First-principles data

formula, space group, theory, G-modulus [GPa], Young modulus [GPa], observed
Ba₂PdCu, "R3m, No. 160", DFT (r2SCAN), 6, 17, -
MgRh3, Imm2, DFT (r2SCAN), 93, 242, -
CrMo₇S₁₆, "P6̄m2, No. 187", r2SCAN+rVV10, 38, 93, -
K₂Pb₂Ge₂O₇, "P3̄, No. 147", r2SCAN+rVV10, 26, 66, -
AcPtAl, P213, DFT (r2SCAN), 26, 70, -
hexacelsian (barium aluminosilicate), "P3̄, No. 147", r2SCAN+rVV10, 39, 102, "BaAl2Si2O8 (celsian, C2/c): Young's modulus 100 GPa (ceramic)"
Na₂Ni₇O₁₄, "P1̄, No. 2", r2SCAN+U, 40, 100, -
LiSr₃Pd, "P1̄, No. 2", DFT (r2SCAN), 9, 23, -